First-principles data

[rev-vdW-DF2] SiH4 adsorbed on the CH2CHCH2-precovered Si-terminated NiSi2(111) surface (5.2 CH2CHCH2/nm²), 1.15 nm² cell (remark: the surface itself rearranges; the layer has a lower arrangement that the search missed; the search may have missed a lower arrangement of the layer): Si–H bond distance in the adsorbate = 1.49 Å